Computed values

| Crystal | Space group | System | Functional | Result |
|---|---|---|---|---|
| monoclinic ordered Ge0.5Si0.5O2 | P21/c | (010) surface plane, 6.5-Å-thick slab | GGA-PBEsol | mean distance to the nearest neighbour 1.759 Å; distance between the film's outermost nuclei 6.188 Å; shortest distance between two atoms 1.705 Å |
| monoclinic HfLi2O3 | C2/c | (010) surface plane, 13.4-Å-thick slab | GGA-PBEsol | mean distance to the nearest neighbour 1.990 Å; distance between the film's outermost nuclei 12.22 Å; shortest distance between two atoms 1.946 Å |
| RuNiSi4 | P4/mmm | (101) surface, 15.9 Å film | r2SCAN meta-GGA | mean distance to the nearest neighbour 2.307 Å; distance between the film's outermost nuclei 13.91 Å |
| CoCdAs | P4/nmm | (100) surface, 8.0 Å film | GGA-PBEsol | mean distance to the nearest neighbour 2.411 Å; distance between the film's outermost nuclei 6.474 Å; shortest distance between two atoms 2.213 Å |
| monoclinic ordered Pt2Ge0.5Si0.5 | C2/m | (010) surface plane, 4.0-Å-thick slab | GGA-PBE | mean distance to the nearest neighbour 2.419 Å; distance between the film's outermost nuclei 2.195 Å; shortest distance between two atoms 2.390 Å |
| PdCo2 | - | thin film exposing the (110) face, parent-cubic {100} orientation, thickness of about 7 Å, with replacement of the outermost palladium by silver | GGA-PBEsol | mean distance to the nearest neighbour 2.400 Å; height between the outermost atoms 6.038 Å; distance from a replaced site to the nearest atom of the rest of the film 2.719 Å |
| rhombohedral Ca2N | R-3m | (11-20) surface plane, 7.1-Å-thick slab | GGA-PBEsol | mean distance to the nearest neighbour 2.218 Å; distance between the film's outermost nuclei 5.362 Å; shortest distance between two atoms 2.174 Å |
| orthorhombic ordered Ta0.5Nb0.5As0.5P0.5 | Imm2 | (100) surface plane, 10.2-Å-thick slab | GGA-PBE | mean distance to the nearest neighbour 2.507 Å; distance between the film's outermost nuclei 8.835 Å; shortest distance between two atoms 2.375 Å |
| hexagonal WSi2 | - | (11-20) surface plane, 3.1-Å-thick slab | GGA-PBEsol | mean distance to the nearest neighbour 2.399 Å; distance between the film's outermost nuclei 2.760 Å; shortest distance between two atoms 2.308 Å |
| HfO2 | Pca21 | (100) surface, 5.2 Å film | GGA-PBEsol | mean distance to the nearest neighbour 1.983 Å; distance between the film's outermost nuclei 4.472 Å; shortest distance between two atoms 1.977 Å |
| rhombohedral WLa2O6 | R-3 | (11-20) surface plane, 9.6-Å-thick slab | GGA-PBE | mean distance to the nearest neighbour 2.020 Å; distance between the film's outermost nuclei 9.066 Å; shortest distance between two atoms 1.831 Å |
| AlCu | R-3m | (11-20) surface, 9.6 Å film | GGA-PBEsol | mean distance to the nearest neighbour 2.535 Å; distance between the film's outermost nuclei 8.307 Å; shortest distance between two atoms 2.436 Å |
| monoclinic ordered Hf0.5Zr0.5O2 | P21 | (100) surface plane, 5.1-Å-thick slab | GGA-PBE | mean distance to the nearest neighbour 2.008 Å; distance between the film's outermost nuclei 4.243 Å; shortest distance between two atoms 1.932 Å |
| monoclinic ordered Sn0.5Ge0.5O2 | P21/c | (010) surface plane, 9.3-Å-thick slab | GGA-PBEsol | mean distance to the nearest neighbour 1.900 Å; distance between the film's outermost nuclei 8.998 Å; shortest distance between two atoms 1.826 Å |
| rhombohedral MoAsBr | R3m | atomically thin sheet, 1-layer | PBE+D3(BJ) | mean distance to the nearest neighbour 2.585 Å; height between the outermost atoms 3.554 Å; lattice constant a 3.255 Å |
| orthorhombic PdPtCo2 | Pmmm | (110) surface plane, 8.7-Å-thick slab | GGA-PBE | mean distance to the nearest neighbour 2.540 Å; distance between the film's outermost nuclei 6.658 Å; shortest distance between two atoms 2.459 Å |
| orthorhombic ordered ZnSe0.5Te0.5 | Pmn21 | (100) surface plane, 4.1-Å-thick slab | GGA-PBEsol | mean distance to the nearest neighbour 2.419 Å; distance between the film's outermost nuclei 2.727 Å; shortest distance between two atoms 2.368 Å |
| orthorhombic Al2InSbAs2 | Imm2 | (100) surface plane, 8.4-Å-thick slab | r2SCAN meta-GGA | mean distance to the nearest neighbour 2.507 Å; distance between the film's outermost nuclei 6.998 Å; shortest distance between two atoms 2.420 Å |
| orthorhombic WHfO4 | Cmmm | (010) surface plane, 10.5-Å-thick slab | GGA-PBE | mean distance to the nearest neighbour 1.998 Å; distance between the film's outermost nuclei 9.528 Å; shortest distance between two atoms 1.912 Å |
| GeBi2Se2Te2 | R-3m | (10-11) surface, 3.6 Å film | GGA-PBEsol | mean distance to the nearest neighbour 2.764 Å; distance between the film's outermost nuclei 2.327 Å; shortest distance between two atoms 2.625 Å |
| LiHg3 | P63/mmc | (0001) surface, 4.7 Å film | DFT-LDA | mean distance to the nearest neighbour 3.015 Å; distance between the film's outermost nuclei 2.497 Å; shortest distance between two atoms 3.015 Å |
| SnSiO4 | Cmmm | (010) surface, 9.8 Å film | GGA-PBE | mean distance to the nearest neighbour 1.868 Å; distance between the film's outermost nuclei 8.853 Å; shortest distance between two atoms 1.748 Å |
| ε-TaN | P-62m | (10-10) surface plane, 12.1-Å-thick slab | GGA-PBE | mean distance to the nearest neighbour 2.090 Å; distance between the film's outermost nuclei 10.20 Å; shortest distance between two atoms 2.048 Å |
| trigonal Ga3AsSb2 | P3m1 | (11-20) surface plane, 8.6-Å-thick slab | GGA-PBE | mean distance to the nearest neighbour 2.577 Å; distance between the film's outermost nuclei 7.253 Å; shortest distance between two atoms 2.460 Å |
| B20 NiSi | P213 | (001) surface plane, 6.8-Å-thick slab | GGA-PBE | mean distance to the nearest neighbour 2.324 Å; distance between the film's outermost nuclei 5.358 Å; shortest distance between two atoms 2.292 Å |
| anti-CdI2-type Ti2O | P-3m1 | (10-10) surface plane, 10.3-Å-thick slab | GGA-PBE | mean distance to the nearest neighbour 2.079 Å; distance between the film's outermost nuclei 9.023 Å; shortest distance between two atoms 2.000 Å |
| monoclinic ordered Sb2Se1.5Te1.5 | C2/m | (010) surface plane, 4.1-Å-thick slab | GGA-PBEsol | mean distance to the nearest neighbour 2.643 Å; distance between the film's outermost nuclei 3.995 Å; shortest distance between two atoms 2.547 Å |
| TaSeSI2 | - | atomically thin sheet | GGA-PBEsol | mean distance to the nearest neighbour 2.535 Å; height between the outermost atoms 4.379 Å; lattice constant a 7.051 Å; lattice constant b 11.74 Å; mean distance from Ta to its 9 nearest neighbours 2.751 Å |
| InAl2P2As | Imm2 | (100) surface, 8.0 Å film | GGA-PBEsol | mean distance to the nearest neighbour 2.389 Å; distance between the film's outermost nuclei 6.728 Å; shortest distance between two atoms 2.325 Å |
| tetragonal Zn2CdS3 | I-4m2 | (100) surface plane, 3.9-Å-thick slab | GGA-PBE | mean distance to the nearest neighbour 2.306 Å; distance between the film's outermost nuclei 2.356 Å; shortest distance between two atoms 2.264 Å |
| rutile MgF2 | P42/mnm | (001) surface, 10.7 Å film | GGA-PBEsol | mean distance to the nearest neighbour 1.940 Å; distance between the film's outermost nuclei 9.283 Å; shortest distance between two atoms 1.883 Å |
| hexagonal PtBaSb | P-6m2 | (11-20) surface plane, 9.1-Å-thick slab | GGA-PBEsol | mean distance to the nearest neighbour 2.833 Å; distance between the film's outermost nuclei 7.323 Å; shortest distance between two atoms 2.567 Å |